Within r²SCAN, strontium magnesium oxide (SrMgO₂) in #62 is found to have a bulk modulus K of 66 GPa.
A neutral oxygen vacancy (Vac_{O}) in titanium vanadium oxide (TiV₃O₆) in #146 was studied in r²SCAN, where its net magnetic moment of the vacancy supercell relative to the pristine supercell equals 0.00 μB.
hafnium nitride (Hf₇N₈) in #2 was studied in r²SCAN, where its average volume per atom equals 12.1 Å³ per atom.
Within r²SCAN, intermetallic Cr₃Ni₇ in #12 is found to have a volumetric mass density of 8.47 g/cm^3, a decomposition energy (negative if stable) of 33 meV/atom, an atomisation energy per atom of 4.27 eV atom⁻¹ and a DOS at the Fermi level of 1.13 per eV per atom.
Within DD-r2SCANH, cubic CaSiO₃ perovskite in #221 is found to have a theoretical VBM–CBM gap of 7.55 eV.
The helium interstitial (Heᵢ) in hafnium nitride (Hf₃N) in #167 was studied in r²SCAN, where its He binding energy (one added atom) equals -2.82 eV, its partial atomic volume of a single added He atom equals 5.3 Å3 and its Δμ_tot of the cell upon incorporation of a single He atom equals 0.00 μB.
strontium zirconium oxide (SrZrO₃) in #63 was studied in r²SCAN, where its net magnetization equals 0.00 μB per atom.
thoreaulite (Ta₂SnO₆) was studied in G0W0 from r2SCAN, where its theoretical difference between the direct and fundamental G0W0 band gaps without excitonic effects equals 0.03 eV.
Within r²SCAN, a dilute As solute in Ni7PtSi8 in P-1 is found to have a solution energy of As of 0.37 eV, a solution energy of As referenced to its chemical potential at saturation of 0.71 eV and a misfit volume of As of 3.5 Å3.
The (001) surface of Zr2CoCuSn2 in P-4m2 (sites: 1) was studied in the study of adsorption in the RPA (on RPBE's orbitals and r2SCAN's structures), where its CO adsorption energy (RPA) equals -1.04 eV.
A (0001) slab of InTi₂N MAX phase was studied in LDA, where its surface formation energy equals 2.08 J/m².
Within r²SCAN, Ca27(SO)(O2)26 in I4mm is found to have a volumetric mass density of 3.23 g/cm^3, a decomposition energy (negative if stable) of 196 meV/atom and an atomisation energy per atom of 4.65 eV atom⁻¹.
The (001) surface of Ca4Bi2O in I4/mmm was studied in r²SCAN, where its surface formation energy equals 0.42 J/m².
Within RPBE, the (010) surface of Cu2ZnSiS4 in Pc is found to have a hydrogen adsorption energy calculated with the RPBE functional of 1.10 eV.
A neutral oxygen vacancy (V_{O}) in perovskite LuLaO₃ (O-rich) was studied in HSE, where its energy of formation equals 6.55 eV.
potassium zinc oxide (K₂ZnO₂) in #72 was studied in r2SCAN+rVV10, where its volumetric mass density equals 3.56 g/cm^3, its decomposition energy (negative if stable) equals -20 meV/atom and its atomisation energy per atom equals 3.36 eV atom⁻¹. As measured, it has a density of 3.45 g/cm³ (single crystal, X-ray density).
Pb5Zr3Ti2O15 in Cm was studied in HSE, where its theoretical minimum direct band gap equals 3.88 eV, its theoretical band gap in the presence of spin-orbit coupling equals 3.64 eV and its volumetric mass density equals 7.92 g/cm^3.
Within r²SCAN, a neutral nitrogen vacancy (V_{N}) in cation-ordered wurtzite WZn₃N₄ is found to have a net magnetic moment of the vacancy supercell relative to the pristine supercell of 1 μB.
Within HSE, CaAl2O4 in P21/c is found to have a theoretical minimum direct band gap of 6.30 eV.
A (110) slab of protactinium carbide (PaC₂) in #139 was studied in r2SCAN+rVV10, where its vacuum work function equals 2.35 eV.
Within r²SCAN, a (311) slab of tungsten molybdenum antimonide (W₂₄Mo₇Sb) in #225 is found to have a surface formation energy of 3.58 J/m².
InBiSeS₂ in #62 was studied in HSE, where its theoretical minimum direct band gap equals 2.30 eV and its theoretical band gap in the presence of spin-orbit coupling equals 1.68 eV.
rhombohedral Al4C3 in R-3m was studied in revTPSS, where its volumetric mass density equals 2.97 g/cm^3. As measured, it has a density of 2.95 g/cm³ (hexagonal, 298 K).
Within r²SCAN, intermetallic MgMnBi in #11 is found to have a volumetric mass density of 7.06 g/cm^3, a decomposition energy (negative if stable) of 74 meV/atom, an atomisation energy per atom of 2.52 eV atom⁻¹ and a DOS at the Fermi level of 0.45 per eV per atom.
Within r2SCAN+rVV10, a (100) slab of gallium telluride (Ga₂Te₅) in #87 is found to have a surface formation energy of 0.33 J/m².
Within HSEsol, Rb16K7MgRh8Cl48 in Cm is found to have a formation energy per atom of -1.66 eV atom⁻¹.
AuSiP in #160 was studied in r2SCAN+rVV10, where its net magnetization equals 0.00 μB per atom.
Within r²SCAN, praseodymium palladium phosphide (Pr₂Pd₂₁P₆) in #225 is found to have a bulk modulus K of 166 GPa.
The nitrogen interstitial (Nᵢ) in silver zinc indium sulfide (Ag₂ZnIn₂S₅) in #8 was studied in r2SCAN, against HSE06's band edges, where its defect donor level below the conduction band edge equals 0.90 eV, its acceptor ionisation energy (E_A − E_V) equals 1.16 eV and its ionisation energy of the defect's deepest level with respect to the closer band edge equals 0.34 eV.
A (211) slab of silver zinc aluminum selenide (AgZn₂AlSe₄) in #82 was studied in r²SCAN, where its surface formation energy equals 0.51 J/m².
tantalum palladium selenide (TaPd₁₅Se₃₂) in #1 was studied in r²SCAN, where its net magnetization equals 0.00 μB per atom.
A (112̄0) slab of Sr₆CdHfB₆O₁₈ in #148 was studied in r²SCAN (remark: about 1.6 eV more on a face of like energy), where its semilocal EA equals -0.45 eV and its semilocal ionisation potential IP = E_vac − E_V equals 4.44 eV.